Computed values

PBEsol gives Nb1 O7 Sc2 V1 (space group Cm) (remark: doubtful: the cell and its end members may not have kept one structure) a Sc<sub>2</sub>V<sub>2</sub>O<sub>7</sub>–Sc<sub>2</sub>Nb<sub>2</sub>O<sub>7</sub> mixing energy (C2/m endmembers as reference) of -16.14 meV per atom.